First-principles data

crystal  case  method  remark  transition level above valence band of monoclinic ZrO2 (+1/-1) [eV]
interstitial H near the interface of monoclinic ZrO2(001) on amorphous SiO2  0.4 Å into the amorphous SiO2 from interface 1, bonded to 1 O at charge +1, bonded to 2 Zr at charge -1  HISS  one site in one model; its depth differs with its charge; the same calculation in HSE06 missed its lab check  4.92